Calculated properties

With r²SCAN, we obtain for Sn₂Zn₂Ba [No. 129] a middle principal plasma frequency normalised by the highest of 1, a solar absorption efficiency of a flat surface of 42 %, a daylight transmittance at a film thickness of 10 nm of 18 %, a LSPR quality factor −ε′/ε″ (λ = 800 nm) of 0.00, a 800 nm reflectivity of 49 % and a reflectivity difference ΔR between polarisations at λ = 800 nm of 10 points.

Calculations on BaCsBr₃ [No. 161] with r2SCAN+rVV10 yield a net spin moment of 0.00 μB per atom.

With DD-RSH-CAM with spin-orbit coupling, we obtain for In₂BaTe₄ [No. 66] a calculated energy band gap of 1.72 eV.

With r2SCAN+DMFT at 600 K with a fixed double counting, we obtain for Fe7C3 [P63mc] a resistivity change with the assumed scattering rate scaled by 0.1 of 9 % and a paramagnetic DMFT electronic thermal conductivity at 600 K of 15.2 W/(m K).